| Compound | Case | Theory | Remark | Relative free energy of the second transition structure (H transfer) at 25 °C, with the sum of the isolated reactants set to zero [kJ mol⁻¹] |
|---|---|---|---|---|
| the aqueous cleavage of the Si-N bond of Si(OSiH3)(NH2)2-NHSiH3 (a cluster model of silicon oxynitride) by HO2⁻ (keeping its O-O bond) | 3 further explicit waters, etchant at 1 mol/L, associative path | PBE0-D3(BJ)/SMD//B3LYP-D4 | this method missed its lab check; in ωB97M-V/SMD it lies below a neighboring minimum, so is no barrier from that side | 35.7 |